With r2SCAN, we obtain for a H$_\text{P}$ center in zinc-blende InP in F$\bar{4}$3m (relaxed off-site H configuration, +2 charge state) a H–In distance for the 2 nearest In atoms among the neighbors of H and of its initial site of 2.09 Å, a spring constant for stretching between hydrogen and each of the 2 closest indium atoms adjacent to it or to its initial position of 0.3 eV/Å², an interatomic distance between H and the 3rd through 4th nearest of the indium atoms neighboring it or its unrelaxed position of 3.72 Å and a radial force constant for the 3rd to 4th shortest H–In contacts (counting In atoms neighbouring H or its unrelaxed site) of -0.2 eV/Å².